Calculated properties

tetragonal ordered Zr₀.₅Ti₁.₅NbN₃ [P4/mmm, #123] by LDA+SOC -> density of states within about 0.4 eV of the Fermi energy 0.443 states/eV per atom
monoclinic MgHfRe₂Fe₂ [Pm, #6] by rev-vdW-DF2 -> density of states within about 0.4 eV of the Fermi energy 0.944 states/eV per atom, spin polarization around the Fermi energy -6.14 %, maximum local spin moment 1.087 Bohr magnetons
tetragonal ordered CdS₀.₅Se₀.₅ [P4/nmm, #129], Cl_S center, 1/8 substitution by r²SCAN -> density of states within about 0.4 eV of the Fermi energy 0.061 states/eV per atom
orthorhombic ordered Sn₀.₅Ge₀.₅ [Pmma, #51] by r²SCAN -> density of states within about 0.4 eV of the Fermi energy 0.082 states/eV per atom
TaV [Pm-3m] by GGA-PBEsol -> density of states within about 0.4 eV of the Fermi energy 1.521 states/eV per atom, direction-averaged ωp 8.386 eV, bulk resistivity × MFP, directional mean 3.777 10⁻¹⁶ Ω m², ΔH_mix from the Im3̄m end members V and Ta 25.18 meV atom⁻¹
Zr₂CS MAX phase, Cl_S center, 1/8 substitution by GGA-PBEsol -> density of states within about 0.4 eV of the Fermi energy 0.257 states/eV per atom
rhombohedral Ga₄PbSi [R3m, #160], Mg_Pb center, 1/4 substitution by AM05 -> density of states within about 0.4 eV of the Fermi energy 0.401 states/eV per atom
cubic KInSn [F4̄3m, #216], neutral Sn_In center, 24-atom supercell by optB88-vdW -> density of states within about 0.4 eV of the Fermi energy 0.192 states/eV per atom
YAl2 [I41/amd] by GGA-PBEsol (remark: doubtful) -> density of states within about 0.4 eV of the Fermi energy 0.525 states/eV per atom
trigonal BaCd₂Sb₂ [P3̄m1, #164] by PBE+D3(BJ) -> density of states within about 0.4 eV of the Fermi energy 0.044 states/eV per atom
monoclinic ordered Hf₀.₅Ti₀.₅Si₂ [C2/m, #12], Al_Si center (next to 3 Hf, 4 Si and 1 Ti), doped with 4.17% aluminum by r²SCAN -> density of states within about 0.4 eV of the Fermi energy 0.236 states/eV per atom
rhombohedral RbCd₄As₃ [R3̄m, #166], neutral Cd_As center (8-fold site), 32-atom supercell by r²SCAN -> density of states within about 0.4 eV of the Fermi energy 0.110 states/eV per atom
AlB3P2Sb2 [Cmm2] by GGA-PBEsol -> density of states within about 0.4 eV of the Fermi energy 0.079 states/eV per atom
β-tin Si, neutral Siᵢ center, 32-atom supercell by PBE+D3(BJ) -> density of states within about 0.4 eV of the Fermi energy 0.345 states/eV per atom
monoclinic BaPd₂PSb [Cm, #8] by GGA-PBEsol -> density of states within about 0.4 eV of the Fermi energy 0.435 states/eV per atom
orthorhombic ordered Zr₀.₅Ti₀.₅Si [Pmn2₁, #31] by r2SCAN+rVV10 -> density of states within about 0.4 eV of the Fermi energy 0.328 states/eV per atom